Simulation summary

Task: estimate the r2SCAN result for tetragonal Al2 Mg1 Rh3 [P4/mmm].
Answer: Drude plasma energy ħΩ_p 5.19 eV, square root of the mean-square Fermi velocity 8.16 ×10⁵ m/s, resistivity–mean free path product (ρλ) 16.3 ×10⁻¹⁶ Ω m², minimum plasma energy ħω_p 4.62 eV, Drude plasma energy (maximum over directions) 5.46 eV and ρ × λ (best axis) 14.7 ×10⁻¹⁶ Ω m²

Q: What does r²SCAN+U give for trigonal Fe1 K3 O9 Te2 [P-3m1]?
A: The Drude plasma energy ħΩ_p is 0.64 eV, the square root of the mean-square Fermi velocity is 2.48 ×10⁵ m/s, the resistivity–mean free path product (ρλ) is 446 ×10⁻¹⁶ Ω m², the minimum plasma energy ħω_p is 0.61 eV, the Drude plasma energy (maximum over directions) is 0.66 eV and the ρ × λ (best axis) is 437 ×10⁻¹⁶ Ω m².